{"compound": "W", "space_group": "Im-3m", "system": "interstitial W at the 1/2⟨111⟩ edge dislocation, Burgers vector 1/2⟨111⟩, line along ⟨112⟩, glide plane (110), one defect per 7.7 Å of line", "method": "DFT-PBEsol", "remark": "the same calculation in r2SCAN missed its lab check; may not be converged with the cell's size", "binding energy to the dislocation (positive = attractive) [eV]": 9.11}
{"compound": "bond scission in Ta(NH)Cl2* to give TaCl2* and NH* on the N-terminated ε-TaN(10-11) slab", "method": "harmonic transition-state theory on rev-vdW-DF2", "remark": "this method missed its lab check on barriers; the saddle has no imaginary mode on a rigid slab; the barrier may be far too high, as the path may not begin at the reactant's lowest pose", "log10 k_fwd (s⁻¹) at 200 °C": 2.7, "log10 k_fwd (s⁻¹) at 300 °C": 4.4, "log10 k_fwd (s⁻¹) at 400 °C": 5.6, "log10 of the reverse rate coefficient in s⁻¹ per surface site at 300 °C, for unit coverages of the reacting species": 8.0}
{"compound": "amorphous mixed oxide of indium, gallium and zinc in the atomic proportions 1:1:2", "system": "O atom (bonded to 2 In and 2 Zn at 2.02 to 2.26 Å), defect-free, quenched sample 2", "method": "DFT-r2SCAN", "remark": "such values missed their lab check; a learned potential made the glass; the sign means little, as η is near 1", "¹⁷O quadrupole coupling C_Q (eQV_zz/h) [MHz]": 3.07, "quadrupolar asymmetry": 0.99}
{"compound": "amorphous mixed oxide of indium, gallium and zinc in the atomic proportions 10:1:1", "system": "O atom (bonded to 4 In; 3.87 Å from the defect) at an O vacancy (charge 0; the missing O was bonded to 2 In and 1 Ga; nearest metals In at 1.7 Å, In at 1.8 Å, Ga at 2.2 Å, In at 3.6 Å and Zn at 3.8 Å)", "method": "HSE06 on r2SCAN geometries", "remark": "such values missed their lab check; a learned potential made the glass; it may ionize in a larger cell", "¹⁷O quadrupole coupling C_Q (eQV_zz/h) [MHz]": 1.53}
{"compound": "reaction Cu(acac)2* → Cu(acac)* + acac* on Al-terminated θ-CuAl2(001) precovered with 2.7 CH3CH(CH2)CH3 per nm²", "system": "1.83 nm² cell, acac: acetylacetonate", "method": "rev-vdW-DF2", "remark": "this method missed its lab check on clean surfaces' barriers; the surface itself rearranges; the layer rearranges into a higher form than its reference, and a lower one may exist; the search may have missed a lower arrangement of the layer; the clean surface's value is doubtful", "transition-state destabilization relative to the clean surface, both energies referenced to the gas (positive = less stable) [eV]": 0.16}
{"compound": "gaseous Zr(SMe)4", "system": "name: tetrakis(methanethiolato)zirconium", "method": "PBE0-D3(BJ)//ωB97X-D3(BJ)", "remark": "not checked against measurements", "ionization energy without geometry relaxation [eV]": 8.39, "IP_ad [eV]": 7.88, "EA_vert [eV]": 0.75, "adiabatic EA [eV]": 1.28, "vertical detachment energy of the anion [eV]": 1.52}
{"compound": "gaseous Mo(CO)3(NH3)⁺", "system": "cation of: amminetricarbonylmolybdenum", "method": "ωB97M-V//ωB97X-D3(BJ)", "spin multiplicity of the lowest electronic state": 2}
{"compound": "tetragonal (P42/nmc) ZrO2 with Al on 3.12% of the cation sites and Ta on 3.12% of the cation sites", "system": "stress-free, one quasi-random Zr30AlTaO64 cell", "method": "r2SCAN+rVV10", "remark": "not checked against measurements", "calculated band gap (counting any defect levels) [eV]": 4.3}
{"compound": "reaction PhEt* + O* → cyclo[C(CHCH3)CHCHCHCHCH]* + OH* on Mo(110)", "system": "PhEt: ethylbenzene", "method": "rev-vdW-DF2", "remark": "not checked against measurements", "energy change of the surface reaction, each species adsorbed on its own [eV]": 0.41}
{"compound": "ZnPd5P", "space_group": "P4/mmm, No. 123", "system": "(110) top surface, current in that plane and perpendicular to [1-10], single crystal with fully diffuse surfaces", "method": "r2SCAN + a Boltzmann size-effect model", "remark": "not checked against measurements; its bulk resistivity comes from a calculation that missed its lab check", "square-wire resistivity at 295 K and 5 nm linewidth [μΩ·cm]": 26.9, "square-wire resistivity at 295 K and 10 nm linewidth [μΩ·cm]": 19.2, "square-wire resistivity at 295 K and 20 nm linewidth [μΩ·cm]": 15.1}
{"compound": "loss of H⁻ from SiHCl2 on gas-phase electron attachment to leave neutral SiCl2", "method": "CCSD(T)//ωB97X-D3(BJ)", "remark": "not checked against measurements", "0 K thermochemical threshold energy [eV]": 1.26}
{"compound": "gaseous TiI", "system": "name: titanium monoiodide", "method": "CCSD(T)//ωB97X-D3(BJ)", "remark": "not checked against measurements; probably a little low, as the bonds to iodine come out too short", "EA_vert [eV]": 1.33, "vertical detachment energy of the anion [eV]": 1.47}